* CrSeI (space group Pmmn), free-standing 2D crystal, 1 layer: r2SCAN electron affinity 5.41 eV
* Zr2TiSn2Se10 (space group C2/m), free-standing 2D crystal, 1 layer: r²SCAN+D3(BJ) electron affinity 5.45 eV